Q: What does r²SCAN with HSE06 band edges give for Ti vacancy in ZrTiO4 in P2/c?
A: The transition level above valence band (+1/0) is 1.37 eV, the transition level below conduction band (+1/0) is 3.37 eV, the transition level above valence band (0/-4) is 2.10 eV and the transition level below conduction band (0/-4) is 2.64 eV.